We ran DFT-PBE on MnFeNi6 in P4/mmm, no. 123 and found that its density of states within about 0.2 eV of the Fermi energy is 0.700 states/eV per atom, its spin polarization around the Fermi energy is -42.05 % and its largest single-site spin moment (m_max) is 3.291 μB.
We ran DFT (LDA) on CdMnSeTe in R-3m, no. 166 and found that its density of states within about 0.2 eV of the Fermi energy is 0.511 states/eV per atom, its spin polarization around the Fermi energy is 2.31 % and its largest single-site spin moment (m_max) is 3.504 μB.
When WC-type niobium nitride (at 12 GPa) is calculated with DFT-PBE, the density of states within about 0.2 eV of the Fermi energy is 0.115 states/eV per atom.
When NbMo3 in P2/m, no. 10 is calculated with DFT-PBEsol, the density of states within about 0.2 eV of the Fermi energy is 0.497 states/eV per atom, the Fermi velocity averaged over the Fermi surface is 7.342 10⁵ m/s, the polarization-averaged intraband plasma energy is 7.695 eV and the direction-averaged ρλ is 7.556 10⁻¹⁶ Ω m².